{"formula": "GaN", "sg": "F-43m", "case": "calcium replacing gallium at the intrinsic stacking fault on the (111) plane, q = -1", "xc": "DFT-r2SCAN", "Bader charge of Ca (on the site nearest the fault plane) [e]": 1.44, "distance from Ca to its nearest atom (on the site nearest the fault plane) [Å]": 2.215, "Bader charge of Ca (far from the fault) [e]": 1.43, "distance from Ca to its nearest atom (far from the fault) [Å]": 2.21}
{"formula": "single Ca interstitial in bond-switching amorphous SiO2 of ordinary density", "case": "charge state q = 0, lowest-energy site per supercell, averaged over supercells", "xc": "DFT-r2SCAN", "remark": "the glass is a bond-switching model", "Bader charge of Ca [e]": 1.60, "net spin moment [μB]": 0}
{"formula": "individual Ca atom on a free-standing graphene membrane with one C vacancy, its 3 undercoordinated neighbours replaced by N", "case": "relaxed adsorption geometry", "xc": "r²SCAN+rVV10", "Bader charge of Ca [e]": 1.51, "Hirshfeld moment of Ca [μB]": 0.00, "net spin moment [μB]": 0, "shortest Ca-N distance [Å]": 2.17}
{"formula": "free-standing monolayer 1H-MoS2 with a 21.8°, S-S-bonded 5-7 tilt boundary and one adsorbed Ca atom", "case": "relaxed adsorption geometry", "xc": "r²SCAN+rVV10", "Bader charge of Ca [e]": 1.52, "shortest Ca-S distance [Å]": 2.63}
{"formula": "single Ca atom on unsupported 1H-phase TaS2 monolayer with one Ta atom removed", "case": "relaxed adsorption geometry", "xc": "rev-vdW-DF2", "Bader charge of Ca [e]": 1.44, "Hirshfeld moment of Ca [μB]": 0.00, "net spin moment [μB]": 0, "shortest Ca-S distance [Å]": 2.54}
{"formula": "Ca single atom on suspended monolayer h-BN containing a four-atom vacancy cluster (B + 3 nearest neighbours)", "case": "relaxed adsorption geometry", "xc": "r²SCAN+rVV10", "Bader charge of Ca [e]": 1.41, "Hirshfeld moment of Ca [μB]": 0.35, "net spin moment [μB]": 2, "shortest Ca-B distance [Å]": 2.60}
{"formula": "cubic CaF2", "case": "vacancy–H defect pair (V_{F}–H_{i}), charge 0, atom: Ca with 1 H at 2.35 Å and 7 F at 2.35 to 2.36 Å, 2.4 Å from the defect", "xc": "DFT-r2SCAN", "remark": "the H fills the vacancy", "Bader charge of Ca (ground state) [e]": 1.67, "change in the Bader charge of Ca (from the perfect crystal) [e]": -0.02}
{"formula": "single Ca atom on unsupported 1H-phase WSe2 monolayer with one W atom removed", "case": "as-landed position, atom supplied from below", "xc": "r²SCAN+rVV10", "Bader charge of Ca [e]": 1.46, "Hirshfeld moment of Ca [μB]": 0.00, "net spin moment [μB]": 0, "shortest Ca-Se distance [Å]": 2.66}
{"formula": "Rh", "sg": "Fm-3m", "case": "Ca_Rh at the unstable stacking fault along the 1/6[11-2] slip path on (111)", "xc": "DFT-r2SCAN", "Bader charge of Ca (on the site nearest the fault plane) [e]": 1.21, "distance from Ca to its nearest atom (on the site nearest the fault plane) [Å]": 2.699, "Bader charge of Ca (far from the fault) [e]": 1.20, "distance from Ca to its nearest atom (far from the fault) [Å]": 2.741, "relaxation volume (far from the fault) [Å³]": 7.3}